DFT results

B6 Mg1 Nb2 (P6/mmm, #191) by r²SCAN -> first-neighbor distance r(B–B) 1.77 angstrom, closest Mg–B contact distance 2.44 angstrom, closest Nb–B contact distance 2.45 angstrom
C13H8Br3CuN2O (Pc) by r2SCAN+rVV10 -> average volume per atom 12.0 Å^3/atom
Ba1 Ca1 N3 Re1 (P6_3/mmc, #194) by HSE06 -> calculated band gap 3.31 eV
O5 Sb1 Ta1 (C2/c, #15) by r²SCAN -> shear elastic modulus 114 GPa, Young's modulus 293 GPa, Poisson coefficient 0.28, crystallographic density Dx 7.46 g/cc, bulk modulus of elasticity 218 GPa, universal anisotropy 2.0